Computed values

- Cs2K3NaH4F2 in C2, #5, (001)-plane biaxial strain: +1.5%: DFT (r2SCAN) softest optical mode frequency at q = 0 (negative if unstable) -42.81 cm⁻¹, relative permittivity εr (electronic contribution, averaged over directions) 2.466, static refractive index n(0) averaged over directions 1.570
- zincblende MgSe, +2.4% shear deformation between [001] and [110]: DFT (r2SCAN) computed E_gap 3.26 eV; vs expt.: unstrained MgSe (zincblende, F-43m): band gap 4.0 eV
- Nb10CoRh in C2/m, #12: DFT (r2SCAN) mean density of states in a window of roughly ±0.4 eV centred on EF 0.889 states/eV per atom
- BaSeBr in Immm, -3% uniaxial strain along [010]: DFT (r2SCAN) softest optical mode frequency at q = 0 (negative if unstable) 44.46 cm⁻¹, relative permittivity εr (electronic contribution, averaged over directions) 3.667, static refractive index n(0) averaged over directions 1.915
- MnCo4Ga3 in R-3m, -3.6% biaxial strain in the (0001) plane: HISS mean density of states in a window of roughly ±0.2 eV centred on EF 0.315 states/eV per atom, degree of spin polarisation around EF -42.02 %, max. atomic spin moment ms 4.078 μ_B
- MgO in P42/mnm, #136: DFT-PBEsol maximum zone-centre vibrational frequency of the computational cell 602.9 cm⁻¹
- ScPtAs in F-43m, #216: hybrid DFT (HSE06) computed E_gap 0.15 eV
- Li4AgCl5 in R3m, +2% uniaxial strain along [1-100]: DFT (r2SCAN) softest optical mode frequency at q = 0 (negative if unstable) 19.06 cm⁻¹, relative permittivity εr (electronic contribution, averaged over directions) 2.608, static refractive index n(0) averaged over directions 1.615
- NiAl in Pmmn, #59: DFT-PBEsol (remark: without LO-TO splitting) ω_max(Γ) 362 cm⁻¹
- NaInP2Se3S3 in P1, #1: r²SCAN+D3(BJ) V/N 23.8 Å³ per atom
- ZrTaSi in I4/mmm, #139, +1.5% shear deformation between [001] and [100]: PET-MAD-S 1.6 (machine-learned potential) strain energy per atom 0.961 meV atom⁻¹, τ 1.167 GPa
- CoPtCu in Imm2, #44: PBEsol+SOC magnetization M 0.70 Bohr magnetons per atom
- SrCaZnTe3 in Cmcm, #63: r²SCAN+D3(BJ) V/N 31.2 Å³ per atom
- SrCa3Cd2O6 in C2, #5: DFT-PBEsol ΔHf -2.35 eV per atom
- SrMg2Sn2 in I4/mmm, #139, uniaxial [110] strain of +2.4%: hybrid DFT (HSE06) computed E_gap 0.00 eV
- CoSn2 in I4/mcm, #140: DFT (r2SCAN) ΔHf 0.11 eV per atom
- TiRhNi2 in I4/mmm, #139, using the TiRhCu2 cell parameters: DFT-PBEsol (remark: without LO-TO splitting) ω_max(Γ) 226 cm⁻¹
- ordered Mg0.5Cd0.5S in Pc, #7: PBEsol+D3(BJ) (remark: doubtful: it includes the strain energy of another functional's geometry) ΔHf -1.03 eV per atom
- Ga4N3P in Pm, #6: PET-MAD-S 1.6+D3(BJ) (machine-learned potential) V/N 13.2 Å³ per atom
- HfNi6Al in P4/mmm, #123: DFT (LDA) ΔHf -0.54 eV per atom
- SrCaZr2O6 in Imm2, #44: DFT-PBEsol ΔHf -3.36 eV per atom
- CaCdZn2Te4 in P-4m2, #115: DFT-PBEsol ΔHf -0.59 eV per atom
- PbCdSn2Se4 in P2/m, #10, (001)-plane biaxial strain: -0.8%: DFT-PBEsol computed E_gap 0.00 eV
- Ti4Fe in I4/m, #87, (001)-plane biaxial strain: +1.6%: DFT (r2SCAN) strain perpendicular to the (001) plane -1.005 %